DFT results

Compound	Space group	Case	Functional	Average volume per atom [Å³ per atom]
HfThBr8	I-4m2	-	PET-MAD-S 1.6 (machine-learned potential)	30.1
IrIn6	P4/mmm	+1.5% biaxial strain in the (110) plane	HISS	24.0
Rh<sub>3</sub>AsP	No. 24	-	DFT-HSE06	14.3
PbHg5Se2Te4	Cm	at 2 GPa	DFT (LDA)	31.5